## cubic BiAuBa2 (space group Fm-3m)
AMSET (on HSE06's bands) results
electron mobility in the photodiode: 367.1 cm² V⁻¹ s⁻¹
μp in the photodiode: 266.5 cm² V⁻¹ s⁻¹

## ilmenite-type MgGeO3 (space group R-3)
AMSET (on r2SCAN's bands) results
electron mobility in the photodiode: 224.4 cm² V⁻¹ s⁻¹
μp in the photodiode: 9.1 cm² V⁻¹ s⁻¹

## Ag2Ga2TeSe3 (space group C2)
AMSET (on HSE06's bands) results
electron mobility in the photodiode: 660.5 cm² V⁻¹ s⁻¹
μp in the photodiode: 88.8 cm² V⁻¹ s⁻¹

## rhombohedral MgSb2Se4 (space group R-3m)
AMSET (on HSE06's bands) results
electron mobility in the photodiode: 172.7 cm² V⁻¹ s⁻¹
μp in the photodiode: 38.8 cm² V⁻¹ s⁻¹

## orthorhombic Al2BaSe2S2 (space group Cccm)
AMSET (on r2SCAN's bands) results
electron mobility in the photodiode: 16.7 cm² V⁻¹ s⁻¹
μp in the photodiode: 9.7 cm² V⁻¹ s⁻¹

## trigonal BaSi4O9 (space group P321), wavelength: 193, thickness: 2000, diameter: 50, bias: 3, gap: HSE06, bands: semilocal, hole mobility: 1.3
AMSET (on r2SCAN's bands) results
remark: with an input set by hand
electron mobility in the photodiode: 14.6 cm² V⁻¹ s⁻¹

## diindium pentatelluride(I)
AMSET (on r2SCAN's bands) results
electron mobility in the photodiode: 61.7 cm² V⁻¹ s⁻¹
μp in the photodiode: 25.0 cm² V⁻¹ s⁻¹

## monoclinic HfTeO5 (space group C2/c)
AMSET (on r2SCAN's bands) results
electron mobility in the photodiode: 50.9 cm² V⁻¹ s⁻¹
μp in the photodiode: 8.1 cm² V⁻¹ s⁻¹

## BaPdS2 (space group Cmcm)
AMSET (on r2SCAN+U's bands) results
electron mobility in the photodiode: 13.1 cm² V⁻¹ s⁻¹
μp in the photodiode: 2.3 cm² V⁻¹ s⁻¹

## triclinic In2Cs4S5 (space group P-1)
AMSET (on r2SCAN's bands) results
electron mobility in the photodiode: 15.9 cm² V⁻¹ s⁻¹
μp in the photodiode: 0.2 cm² V⁻¹ s⁻¹

## rhombohedral Sb2TeSe2 (space group R-3m)
AMSET (on r2SCAN's bands) results
electron mobility in the photodiode: 295.9 cm² V⁻¹ s⁻¹
μp in the photodiode: 128.6 cm² V⁻¹ s⁻¹

## monoclinic ZrHg3Se2Cl6 (space group P21/c)
AMSET (on r2SCAN's bands) results
electron mobility in the photodiode: 3.6 cm² V⁻¹ s⁻¹
μp in the photodiode: 1.1 cm² V⁻¹ s⁻¹

## hexagonal dirubidium disulfide (space group P-62m)
AMSET (on r2SCAN's bands) results
electron mobility in the photodiode: 11.3 cm² V⁻¹ s⁻¹
μp in the photodiode: 0.7 cm² V⁻¹ s⁻¹

## rhombohedral Na2SnB2O6 (space group R-3)
AMSET (on r2SCAN's bands) results
electron mobility in the photodiode: 33.6 cm² V⁻¹ s⁻¹
μp in the photodiode: 1.1 cm² V⁻¹ s⁻¹

## monoclinic tellurium pentoxide (space group P21)
AMSET (on r2SCAN's bands) results
electron mobility in the photodiode: 11.1 cm² V⁻¹ s⁻¹
μp in the photodiode: 2.2 cm² V⁻¹ s⁻¹

## monoclinic silver disilicate (space group P2/c)
AMSET (on r2SCAN's bands) results
electron mobility in the photodiode: 25.1 cm² V⁻¹ s⁻¹
μp in the photodiode: 1.0 cm² V⁻¹ s⁻¹